Computed values

- gaseous Ti(OMe)4(NHMe2), name: (dimethylamine)tetramethoxotitanium: G0W0@ωB97X-D3(BJ)//ωB97X-D3(BJ) (remark: not checked against measurements) binding energy of occupied level 1 counted down from the HOMO, degenerate levels counted once 9.5 eV, binding energy of occupied level 2 counted down from the HOMO, degenerate levels counted once 9.8 eV, binding energy of occupied level 3 counted down from the HOMO, degenerate levels counted once 10.1 eV, binding energy of occupied level 4 counted down from the HOMO, degenerate levels counted once 10.4 eV, binding energy of occupied level 5 counted down from the HOMO, degenerate levels counted once 10.7 eV, binding energy of occupied level 6 counted down from the HOMO, degenerate levels counted once 11.0 eV
- gaseous Ni(acac), name: (acetylacetonato)nickel: G0W0@ωB97X-D3(BJ)//ωB97X-D3(BJ) (remark: not checked against measurements) binding energy of occupied level 1 counted down from the HOMO, degenerate levels counted once 7.2 eV, binding energy of occupied level 2 counted down from the HOMO, degenerate levels counted once 7.5 eV, binding energy of occupied level 3 counted down from the HOMO, degenerate levels counted once 7.7 eV, binding energy of occupied level 4 counted down from the HOMO, degenerate levels counted once 8.2 eV, binding energy of occupied level 5 counted down from the HOMO, degenerate levels counted once 8.3 eV, binding energy of occupied level 6 counted down from the HOMO, degenerate levels counted once 8.3 eV
- gaseous SiHMe, name: hydrido(methyl)silicon: G0W0@ωB97X-D3(BJ)//ωB97X-D3(BJ) binding energy of occupied level 1 counted down from the HOMO, degenerate levels counted once 8.8 eV, binding energy of occupied level 2 counted down from the HOMO, degenerate levels counted once 11.5 eV, binding energy of occupied level 3 counted down from the HOMO, degenerate levels counted once 14.5 eV, binding energy of occupied level 4 counted down from the HOMO, degenerate levels counted once 16.2 eV
- gaseous C2F3Br, name: bromotrifluoroethylene: G0W0@ωB97X-D3(BJ)//ωB97X-D3(BJ) binding energy of occupied level 1 counted down from the HOMO, degenerate levels counted once 10.0 eV, binding energy of occupied level 2 counted down from the HOMO, degenerate levels counted once 11.8 eV, binding energy of occupied level 3 counted down from the HOMO, degenerate levels counted once 12.6 eV, binding energy of occupied level 4 counted down from the HOMO, degenerate levels counted once 14.5 eV, binding energy of occupied level 5 counted down from the HOMO, degenerate levels counted once 16.2 eV, binding energy of occupied level 6 counted down from the HOMO, degenerate levels counted once 16.9 eV
- gaseous SiHBrI, name: bromoiodosilyl radical: G0W0@ωB97X-D3(BJ)//ωB97X-D3(BJ) (remark: not checked against measurements) binding energy of occupied level 1 counted down from the HOMO, degenerate levels counted once 8.7 eV, binding energy of occupied level 2 counted down from the HOMO, degenerate levels counted once 10.2 eV, binding energy of occupied level 3 counted down from the HOMO, degenerate levels counted once 10.6 eV, binding energy of occupied level 4 counted down from the HOMO, degenerate levels counted once 11.1 eV, binding energy of occupied level 5 counted down from the HOMO, degenerate levels counted once 11.6 eV, binding energy of occupied level 6 counted down from the HOMO, degenerate levels counted once 12.0 eV
- gaseous Se(vinyl), name: vinylselenium: G0W0@ωB97X-D3(BJ)//ωB97X-D3(BJ) (remark: not checked against measurements) binding energy of occupied level 1 counted down from the HOMO, degenerate levels counted once 8.7 eV, binding energy of occupied level 2 counted down from the HOMO, degenerate levels counted once 9.1 eV, binding energy of occupied level 3 counted down from the HOMO, degenerate levels counted once 9.5 eV, binding energy of occupied level 4 counted down from the HOMO, degenerate levels counted once 11.2 eV, binding energy of occupied level 5 counted down from the HOMO, degenerate levels counted once 12.0 eV, binding energy of occupied level 6 counted down from the HOMO, degenerate levels counted once 12.3 eV
- gaseous TiCpH3, name: (cyclopentadienyl)trihydridotitanium: G0W0@ωB97X-D3(BJ)//ωB97X-D3(BJ) (remark: not checked against measurements) binding energy of occupied level 1 counted down from the HOMO, degenerate levels counted once 9.8 eV, binding energy of occupied level 2 counted down from the HOMO, degenerate levels counted once 10.2 eV, binding energy of occupied level 3 counted down from the HOMO, degenerate levels counted once 10.6 eV, binding energy of occupied level 4 counted down from the HOMO, degenerate levels counted once 13.8 eV, binding energy of occupied level 5 counted down from the HOMO, degenerate levels counted once 14.1 eV, binding energy of occupied level 6 counted down from the HOMO, degenerate levels counted once 14.4 eV
- gaseous HNCO, name: isocyanic acid: G0W0@ωB97X-D3(BJ)//ωB97X-D3(BJ) binding energy of occupied level 1 counted down from the HOMO, degenerate levels counted once 11.8 eV, binding energy of occupied level 2 counted down from the HOMO, degenerate levels counted once 12.5 eV, binding energy of occupied level 3 counted down from the HOMO, degenerate levels counted once 16.4 eV, binding energy of occupied level 4 counted down from the HOMO, degenerate levels counted once 17.8 eV
- gaseous SbCl3(PMe3), name: trichloro(trimethylphosphine)antimony: G0W0@ωB97X-D3(BJ)//ωB97X-D3(BJ) binding energy of occupied level 1 counted down from the HOMO, degenerate levels counted once 8.9 eV
- gaseous Pt(MeCp)Me2(NH2), name: amidodimethyl(methylcyclopentadienyl)platinum: G0W0@ωB97X-D3(BJ)//ωB97X-D3(BJ) (remark: not checked against measurements) binding energy of occupied level 1 counted down from the HOMO, degenerate levels counted once 8.1 eV, binding energy of occupied level 2 counted down from the HOMO, degenerate levels counted once 8.4 eV, binding energy of occupied level 3 counted down from the HOMO, degenerate levels counted once 9.6 eV, binding energy of occupied level 4 counted down from the HOMO, degenerate levels counted once 10.1 eV, binding energy of occupied level 5 counted down from the HOMO, degenerate levels counted once 10.2 eV, binding energy of occupied level 6 counted down from the HOMO, degenerate levels counted once 11.2 eV
- gaseous TaHCl2, name: dichlorohydridotantalum: G0W0@ωB97X-D3(BJ)//ωB97X-D3(BJ) (remark: not checked against measurements) binding energy of occupied level 1 counted down from the HOMO, degenerate levels counted once 7.9 eV, binding energy of occupied level 2 counted down from the HOMO, degenerate levels counted once 8.6 eV, binding energy of occupied level 3 counted down from the HOMO, degenerate levels counted once 11.4 eV, binding energy of occupied level 4 counted down from the HOMO, degenerate levels counted once 11.8 eV, binding energy of occupied level 5 counted down from the HOMO, degenerate levels counted once 12.6 eV, binding energy of occupied level 6 counted down from the HOMO, degenerate levels counted once 12.9 eV
- gaseous SiFCl2, name: dichlorofluorosilyl radical: G0W0@ωB97X-D3(BJ)//ωB97X-D3(BJ) (remark: not checked against measurements) binding energy of occupied level 1 counted down from the HOMO, degenerate levels counted once 9.8 eV, binding energy of occupied level 2 counted down from the HOMO, degenerate levels counted once 12.4 eV, binding energy of occupied level 3 counted down from the HOMO, degenerate levels counted once 12.7 eV, binding energy of occupied level 4 counted down from the HOMO, degenerate levels counted once 13.2 eV, binding energy of occupied level 5 counted down from the HOMO, degenerate levels counted once 13.4 eV, binding energy of occupied level 6 counted down from the HOMO, degenerate levels counted once 13.7 eV
- gaseous Ru(acac)3, name: tris(acetylacetonato)ruthenium: G0W0@ωB97X-D3(BJ)//ωB97X-D3(BJ) (remark: not checked against measurements) binding energy of occupied level 1 counted down from the HOMO, degenerate levels counted once 7.2 eV, binding energy of occupied level 2 counted down from the HOMO, degenerate levels counted once 7.2 eV, binding energy of occupied level 3 counted down from the HOMO, degenerate levels counted once 7.6 eV, binding energy of occupied level 4 counted down from the HOMO, degenerate levels counted once 7.6 eV, binding energy of occupied level 5 counted down from the HOMO, degenerate levels counted once 7.7 eV, binding energy of occupied level 6 counted down from the HOMO, degenerate levels counted once 8.4 eV
- gaseous Ru(C4H6)(CO), name: (butadiene)(carbonyl)ruthenium: G0W0@ωB97X-D3(BJ)//ωB97X-D3(BJ) (remark: not checked against measurements) binding energy of occupied level 1 counted down from the HOMO, degenerate levels counted once 7.8 eV, binding energy of occupied level 2 counted down from the HOMO, degenerate levels counted once 8.3 eV, binding energy of occupied level 3 counted down from the HOMO, degenerate levels counted once 9.0 eV, binding energy of occupied level 4 counted down from the HOMO, degenerate levels counted once 10.1 eV, binding energy of occupied level 5 counted down from the HOMO, degenerate levels counted once 11.5 eV, binding energy of occupied level 6 counted down from the HOMO, degenerate levels counted once 13.1 eV
- gaseous MoO2Cl(OH), name: chloro(hydroxo)dioxomolybdenum: G0W0@ωB97X-D3(BJ)//ωB97X-D3(BJ) (remark: not checked against measurements) binding energy of occupied level 1 counted down from the HOMO, degenerate levels counted once 12.0 eV, binding energy of occupied level 2 counted down from the HOMO, degenerate levels counted once 12.2 eV, binding energy of occupied level 3 counted down from the HOMO, degenerate levels counted once 12.3 eV, binding energy of occupied level 4 counted down from the HOMO, degenerate levels counted once 12.6 eV, binding energy of occupied level 5 counted down from the HOMO, degenerate levels counted once 12.9 eV, binding energy of occupied level 6 counted down from the HOMO, degenerate levels counted once 13.5 eV
- gaseous TeEtF, name: ethylfluorotellurium: G0W0@ωB97X-D3(BJ)//ωB97X-D3(BJ) binding energy of occupied level 1 counted down from the HOMO, degenerate levels counted once 8.3 eV
- gaseous SiCl2(NH3), name: amminedichlorosilicon: G0W0@ωB97X-D3(BJ)//ωB97X-D3(BJ) binding energy of occupied level 1 counted down from the HOMO, degenerate levels counted once 8.7 eV, binding energy of occupied level 2 counted down from the HOMO, degenerate levels counted once 10.9 eV, binding energy of occupied level 3 counted down from the HOMO, degenerate levels counted once 11.4 eV, binding energy of occupied level 4 counted down from the HOMO, degenerate levels counted once 11.5 eV, binding energy of occupied level 5 counted down from the HOMO, degenerate levels counted once 12.2 eV, binding energy of occupied level 6 counted down from the HOMO, degenerate levels counted once 13.0 eV
- gaseous C2Cl4, name: tetrachloroethylene: G0W0@ωB97X-D3(BJ)//ωB97X-D3(BJ) binding energy of occupied level 1 counted down from the HOMO, degenerate levels counted once 9.6 eV, binding energy of occupied level 2 counted down from the HOMO, degenerate levels counted once 11.5 eV, binding energy of occupied level 3 counted down from the HOMO, degenerate levels counted once 12.4 eV, binding energy of occupied level 4 counted down from the HOMO, degenerate levels counted once 12.7 eV, binding energy of occupied level 5 counted down from the HOMO, degenerate levels counted once 13.0 eV, binding energy of occupied level 6 counted down from the HOMO, degenerate levels counted once 13.6 eV
- gaseous Y(SMe)3, name: tris(methanethiolato)yttrium: G0W0@ωB97X-D3(BJ)//ωB97X-D3(BJ) (remark: not checked against measurements) binding energy of occupied level 1 counted down from the HOMO, degenerate levels counted once 8.9 eV, binding energy of occupied level 2 counted down from the HOMO, degenerate levels counted once 9.1 eV, binding energy of occupied level 3 counted down from the HOMO, degenerate levels counted once 9.5 eV, binding energy of occupied level 4 counted down from the HOMO, degenerate levels counted once 9.7 eV, binding energy of occupied level 5 counted down from the HOMO, degenerate levels counted once 12.4 eV, binding energy of occupied level 6 counted down from the HOMO, degenerate levels counted once 15.0 eV
- gaseous Sn(iPr)(NMe2), name: (dimethylamido)(isopropyl)tin: G0W0@ωB97X-D3(BJ)//ωB97X-D3(BJ) binding energy of occupied level 1 counted down from the HOMO, degenerate levels counted once 7.8 eV
- gaseous RuI4, name: ruthenium tetraiodide: G0W0@ωB97X-D3(BJ)//ωB97X-D3(BJ) (remark: not checked against measurements) binding energy of occupied level 1 counted down from the HOMO, degenerate levels counted once 8.5 eV, binding energy of occupied level 2 counted down from the HOMO, degenerate levels counted once 9.5 eV, binding energy of occupied level 3 counted down from the HOMO, degenerate levels counted once 10.7 eV, binding energy of occupied level 4 counted down from the HOMO, degenerate levels counted once 11.8 eV, binding energy of occupied level 5 counted down from the HOMO, degenerate levels counted once 12.0 eV, binding energy of occupied level 6 counted down from the HOMO, degenerate levels counted once 12.0 eV
- gaseous MoCl5(SMe2), name: pentachloro(dimethyl sulfide)molybdenum: G0W0@ωB97X-D3(BJ)//ωB97X-D3(BJ) (remark: not checked against measurements) binding energy of occupied level 1 counted down from the HOMO, degenerate levels counted once 9.0 eV, binding energy of occupied level 2 counted down from the HOMO, degenerate levels counted once 10.3 eV, binding energy of occupied level 3 counted down from the HOMO, degenerate levels counted once 10.5 eV, binding energy of occupied level 4 counted down from the HOMO, degenerate levels counted once 11.0 eV, binding energy of occupied level 5 counted down from the HOMO, degenerate levels counted once 11.2 eV, binding energy of occupied level 6 counted down from the HOMO, degenerate levels counted once 11.6 eV
- gaseous Cr(CO)5(PF3), name: pentacarbonyl(trifluorophosphine)chromium: G0W0@ωB97X-D3(BJ)//ωB97X-D3(BJ) (remark: not checked against measurements) binding energy of occupied level 1 counted down from the HOMO, degenerate levels counted once 8.5 eV, binding energy of occupied level 2 counted down from the HOMO, degenerate levels counted once 12.7 eV, binding energy of occupied level 3 counted down from the HOMO, degenerate levels counted once 14.3 eV, binding energy of occupied level 4 counted down from the HOMO, degenerate levels counted once 14.6 eV, binding energy of occupied level 5 counted down from the HOMO, degenerate levels counted once 14.9 eV, binding energy of occupied level 6 counted down from the HOMO, degenerate levels counted once 16.0 eV
- gaseous Ta(NtBu)(NEt2)2, name: (tert-butylimido)bis(diethylamido)tantalum: G0W0@ωB97X-D3(BJ)//ωB97X-D3(BJ) (remark: not checked against measurements) binding energy of occupied level 1 counted down from the HOMO, degenerate levels counted once 6.3 eV, binding energy of occupied level 2 counted down from the HOMO, degenerate levels counted once 8.0 eV, binding energy of occupied level 3 counted down from the HOMO, degenerate levels counted once 8.2 eV, binding energy of occupied level 4 counted down from the HOMO, degenerate levels counted once 8.6 eV, binding energy of occupied level 5 counted down from the HOMO, degenerate levels counted once 8.8 eV, binding energy of occupied level 6 counted down from the HOMO, degenerate levels counted once 10.9 eV